First-principles data

rhombohedral LaAlO3 (space group R-3c), Br migration by the interstitial mechanism, path: the lowest for long-range travel, charge -1 | HSE06 (remark: an unconfirmed saddle; not checked against measurements) | migration barrier 1.43 eV